First-principles data

[MS0] Ca2P3Pt7Zn in I-4m2, no. 119: density of states within about 0.4 eV of the Fermi level = 0.309 states/eV per atom
[DFT-PBEsol] MnNi6Zn in P4/mmm, no. 123, substitutional aluminum impurity at the zinc site, sublattice concentration 1/4: density of states within about 0.4 eV of the Fermi level = 1.147 states/eV per atom, spin polarisation near the Fermi level = -2.11 %, net spin moment of the cell = 21 μB, largest spin moment on one atom = 2.962 μB
[DFT-HSE06] hexagonal Mn3Ge in P63/mmc: density of states within about 0.4 eV of the Fermi level = 0.513 states/eV per atom, spin polarisation near the Fermi level = -53.85 %, largest spin moment on one atom = 4.246 μB [lab value: ordered moment = 2 μB (hexagonal, for Mn, neutron diffraction)]
[DFT-PBEsol] rhombohedral barium bismuthate, substitutional tantalum impurity at the barium site, sublattice concentration 1/8: density of states within about 0.4 eV of the Fermi level = 0.137 states/eV per atom
[DFT-PBEsol] A15 Ti3Ir in Pm-3n: density of states within about 0.4 eV of the Fermi level = 1.302 states/eV per atom
[BEEF-vdW] Co2RuTa in I4/mmm, no. 139: density of states within about 0.4 eV of the Fermi level = 1.079 states/eV per atom
[DFT-r2SCAN] Cu4LaSc in Cmmm, no. 65: density of states within about 0.4 eV of the Fermi level = 0.658 states/eV per atom
[DFT-PBEsol] AuNi4Ti in F-43m, no. 216, neutral nickel-on-titanium antisite defect, 24-atom host supercell: density of states within about 0.4 eV of the Fermi level = 1.073 states/eV per atom, spin polarisation near the Fermi level = -3.64 %, net spin moment of the cell = 0.631 μB, largest spin moment on one atom = 0.202 μB
[DFT-HSE06] HfNbO8Ti2 in Immm, no. 71, neutral hafnium-on-titanium antisite defect, 36-atom host supercell: density of states within about 0.4 eV of the Fermi level = 0.086 states/eV per atom, spin polarisation near the Fermi level = 80.98 %, net spin moment of the cell = 3 μB, largest spin moment on one atom = 0.579 μB
[DFT (LDA)] CaMg8Y3 in P3m1, no. 156, neutral yttrium vacancy (next to 3 Ca, 12 Mg and 1 Y), 36-atom host supercell: density of states within about 0.4 eV of the Fermi level = 0.991 states/eV per atom
[DFT-r2SCAN] W2TiMoSi4 in Pmm2, neutral Ti vacancy (next to 6 Si, 2 Ti and 4 W), 32-atom cell: density of states within about 0.4 eV of the Fermi level = 0.425 states/eV per atom
[DFT-r2SCAN] Ti4WAl2C3 in R3m, neutral Al vacancy (next to 6 Al and 6 Ti), 40-atom cell: density of states within about 0.4 eV of the Fermi level = 0.424 states/eV per atom
[DFT-r2SCAN] Ca2GaNi3Si4 in P-4m2, no. 115: density of states within about 0.4 eV of the Fermi level = 0.382 states/eV per atom
[OFR2] CrB-type NbB in Cmcm, Pd substituting for Nb, 1 in 14: density of states within about 0.4 eV of the Fermi level = 0.313 states/eV per atom
[DFT-PBEsol] Pd6AuSb2 in C2/m: density of states within about 0.4 eV of the Fermi level = 0.480 states/eV per atom
[r2SCAN+SOC] Nb14PtW in Cmmm, no. 65: density of states within about 0.4 eV of the Fermi level = 0.990 states/eV per atom
[r2SCAN+SOC] Nb5Si3 in P63/mcm, Ge substituting for Si, 1 in 12 (remark: doubtful: the cells may differ in a second way, such as a distortion that only some of them made, so their differences needn't come from the stated change): density of states within about 0.4 eV of the Fermi level = 0.578 states/eV per atom
[DFT-r2SCAN] CoPt5 in P-62m, no. 189, substitutional gold impurity at the platinum site (next to 2 Co and 10 Pt), sublattice concentration 1/30: density of states within about 0.4 eV of the Fermi level = 1.061 states/eV per atom, spin polarisation near the Fermi level = -34.90 %, largest spin moment on one atom = 2.376 μB
[DFT-r2SCAN] A15 V3Ir in Pm-3n, Sb substituting for Ir, 1 in 8: density of states within about 0.4 eV of the Fermi level = 0.806 states/eV per atom
[SG4] Ca3RhZn3 in P-1, no. 2, neutral zinc vacancy (7-fold site), 28-atom host supercell: density of states within about 0.4 eV of the Fermi level = 0.604 states/eV per atom
[DFT-r2SCAN] BiC3Ti4 in P6_3/mmc, no. 194, substitutional nitrogen impurity at the carbon site (site 1 of 2), with 4.17% nitrogen: density of states within about 0.4 eV of the Fermi level = 0.483 states/eV per atom
[optB88-vdW] MgHf4InC2 in P-6m2, Hg substituting for In, 1 in 4: density of states within about 0.4 eV of the Fermi level = 0.499 states/eV per atom
[MS-PBEl] Mo2S6Ta, neutral molybdenum vacancy (site 1 of 2) in a sheet, 27-atom host supercell: density of states within about 0.4 eV of the Fermi level = 0.460 states/eV per atom
[rVV10] Pt3S2Se2Te2 in P3m1, no. 156: density of states within about 0.4 eV of the Fermi level = 0.363 states/eV per atom
[DFT-PBEsol] Cd11Eu in I4_1/amd, no. 141, neutral interstitial cadmium, 24-atom host supercell: density of states within about 0.4 eV of the Fermi level = 0.613 states/eV per atom, spin polarisation near the Fermi level = 51.41 %, net spin moment of the cell = 14 μB, largest spin moment on one atom = 6.861 μB
[r2SCAN+SOC] D019 InTi3, substitutional tantalum impurity at the titanium site, sublattice concentration 1/18: density of states within about 0.4 eV of the Fermi level = 1.058 states/eV per atom
[DFT-PBEsol] Cu11LiPt4 in Pmmm, no. 47, middle dopant–dopant configuration: density of states within about 0.4 eV of the Fermi level = 0.455 states/eV per atom, interaction energy of the pair (negative for attraction) = 0.085 eV
[DFT-r2SCAN] Se2SnTa in P-6m2, no. 187, substitutional antimony impurity at the tin site, sublattice concentration 1/9: density of states within about 0.4 eV of the Fermi level = 0.351 states/eV per atom
[DFT-r2SCAN] ζ′-Au5Sn, substitutional cobalt impurity at the tin site, sublattice concentration 1/4 (remark: doubtful): density of states within about 0.4 eV of the Fermi level = 0.333 states/eV per atom, spin polarisation near the Fermi level = -4.85 %
[DFT-HSE06] Ni3Sn4 in P-1, no. 2: density of states within about 0.4 eV of the Fermi level = 0.324 states/eV per atom
[rev-vdW-DF2] CoNi4Pt4 in I4/mmm, no. 139, substitutional silver impurity at the nickel site, sublattice concentration 1/12: density of states within about 0.4 eV of the Fermi level = 1.433 states/eV per atom, spin polarisation near the Fermi level = -49.93 %, net spin moment of the cell = 17.75 μB, largest spin moment on one atom = 1.843 μB
[DFT (LDA)] NbRhSe2Te2 in Pm, no. 6, substitutional chlorine impurity at the selenium site (next to 2 Nb and 1 Rh), sublattice concentration 1/8: density of states within about 0.4 eV of the Fermi level = 0.343 states/eV per atom